A neutral sodium vacancy defect (Vac_{Na}) in NaAgF4 (I4/mcm) (24-atom host supercell, chemical potentials taken from the elemental phases) was studied in TM (remark: doubtful: it includes the strain energy of another functional's geometry), where its formation energy equals 6.86 eV.
Within GGA-PBEsol, ordered Cs0.5Rb0.5SrCl3 (Cmmm) is found to have a bulk modulus of 23 GPa.
A neutral Y interstitial in Y4Ag (I4/m) (25-atom cell) was studied in r²SCAN, where its largest shift of a host atom equals 1.541 Å.
Within r²SCAN+D4, a neutral lithium interstitial (Li_{i}) in Na2CS3 (C2/c) (36-atom host supercell, chemical potentials taken from the elemental phases) is found to have a formation energy of -0.66 eV.
Within optPBE-vdW, a cadmium-for-zirconium substitution (Cd_{Zr}) in ZrNi2Si2 (I4/mmm) (substitution level 1/5) is found to have a density of states within about 0.4 eV of the Fermi level of 0.561 states/eV per atom.
Within N12, a rhenium-for-scandium substitution (Re_{Sc}) in orthorhombic perovskite YScO3 (substitution level 1/8) is found to have a net spin moment of the cell of 2 μB and a largest spin moment on one atom of 1.453 μB.
A (11-20)-oriented surface of BaNiCu2 (R-3m) (6.2 Å thick film) was studied in r²SCAN+rVV10, where its density of states within about 0.2 eV of the Fermi level equals 0.668 states/eV per atom.
ordered Ga0.4Al0.6P0.8As0.2 (Imm2) was studied in MS1, where its hole mass (harmonic mean over directions) equals 0.301 m_e.
Within HSEsol, MnB3 (C2/m) is found to have a calculated band gap of 0.00 eV.
A neutral oxygen vacancy defect (Vac_{O}) in HfZrO (P3m1) (27-atom host supercell, chemical potentials taken from the elemental phases) was studied in MACE-MPA-0 (machine-learned potential), where its formation energy equals 4.80 eV.
A neutral nickel vacancy defect (Vac_{Ni}) in Ir3NiB3 (R-3) (28-atom host supercell, chemical potentials taken from the elemental phases) was studied in r²SCAN, where its formation energy equals 1.61 eV.
A zirconium-for-titanium substitution (Zr_{Ti}) in L12 TiRh3 (Zr doping level: 12.5%) was studied in LDA, where its density of states within about 0.4 eV of the Fermi level equals 0.909 states/eV per atom.
Within GGA-PBEsol, RbBr2Cl (Cm) is found to have a mean electron effective mass of 0.77 m_e.
Within vdW-DF-C09, a sheet of W2SnS5Te (Cm) (1 layer) (remark: doubtful) is found to have an ionization energy of 5.82 eV.
SrCa2Ni9 (R-3m) was studied in SevenNet-l3i5 (machine-learned potential), where its shear modulus (Hill average) equals 45.09 GPa, its Young's modulus (Hill average) equals 117.9 GPa, its elastic constant C11 equals 154.2 GPa, its elastic constant C12 equals 73.06 GPa, its elastic constant C13 equals 70.50 GPa and its elastic constant C33 equals 183.6 GPa.
Within HISS, the (101) surface of SrCu4Ga4 (I4/m) (7.9 Å film) is found to have a work function of 4.42 eV.